First-principles data

At the r2SCAN meta-GGA level, orthorhombic Ta2Ba2O7 (Cmcm, No. 63) shows an ion-clamped dielectric constant of 4.32, a lowest optical phonon frequency at Γ of 20 1/cm and a maximum zone-center phonon frequency with LO-TO splitting of 869 1/cm.
According to HSE06 hybrid DFT, orthorhombic YLaO3 (Pnma, No. 62) has an ion-clamped dielectric constant of 4.00, a lowest optical phonon frequency at Γ of 61 1/cm and a maximum zone-center phonon frequency with LO-TO splitting of 621 1/cm.
At the r2SCAN meta-GGA level, pseudowollastonite-type SrSiO3 shows an ion-clamped dielectric constant of 2.64, a lowest optical phonon frequency at Γ of 89 1/cm and a maximum zone-center phonon frequency with LO-TO splitting of 1148 1/cm.
According to HSE06 hybrid DFT, monoclinic MgSr2TeO6 (C2/m, No. 12) has an ion-clamped dielectric constant of 3.35, a lowest optical phonon frequency at Γ of 45 1/cm and a maximum zone-center phonon frequency with LO-TO splitting of 787 1/cm.